Simulation summary

According to DD-r2SCAN, the Hf<sub>Si</sub>–C<sub>O</sub> pair in α-quartz SiO<sub>2</sub> in P3<sub>2</sub>21 (energetically preferred configuration in each charge state) (remark: depends on the cell's size; the supercell may bias an open shell's anisotropy; not checked against measurements) has an algebraically smallest eigenvalue of P<sub>ij</sub>, the elastic dipole tensor, in the +1 charge state with E<sub>F</sub> at the valence-band edge (positive if the crystal expands) of -16.0 eV, a middle of the three eigenvalues of the elastic dipole P, charge state q = +1, Fermi level pinned at the VBM, P > 0 for expansion of 5.0 eV and a highest elastic dipole principal value for the defect with charge +1, Fermi level at the top of the valence band (expansion positive) of 19.1 eV.
At the r²SCAN level, S on O's site next to Sc on Hf's site in monoclinic HfO2 in P21/c (in its lowest form at each charge) (remark: not checked against measurements) shows an algebraically smallest eigenvalue of P<sub>ij</sub>, the elastic dipole tensor, in the +3 charge state with E<sub>F</sub> at the valence-band edge (positive if the crystal expands) of 2.3 eV, a middle of the three eigenvalues of the elastic dipole P, charge state q = +3, Fermi level pinned at the VBM, P > 0 for expansion of 8.6 eV and a highest elastic dipole principal value for the defect with charge +3, Fermi level at the top of the valence band (expansion positive) of 19.2 eV.
At the HSE level, the V<sub>Si</sub>–S<sub>C</sub> pair in 4H-SiC (energetically preferred configuration in each charge state) (remark: the spin is unsure; not checked against measurements) shows a P<sub>min</sub> (q = 0), lowest principal value of the elastic dipole tensor P<sub>ij</sub> (P > 0 for expansion) of 9.3 eV, an intermediate principal elastic dipole component, charge 0 (sign convention: positive = expansive) of 11.7 eV and an elastic dipole tensor, max. principal value (q = 0, > 0 for expansion) of 11.7 eV.
At the HSE level, the C<sub>i</sub>–Sb<sub>Si</sub> pair in Si (energetically preferred configuration in each charge state) shows an algebraically smallest eigenvalue of P<sub>ij</sub>, the elastic dipole tensor, in the -1 charge state with E<sub>F</sub> at the valence-band edge (positive if the crystal expands) of 1.3 eV, a middle of the three eigenvalues of the elastic dipole P, charge state q = -1, Fermi level pinned at the VBM, P > 0 for expansion of 7.5 eV and a highest elastic dipole principal value for the defect with charge -1, Fermi level at the top of the valence band (expansion positive) of 20.9 eV.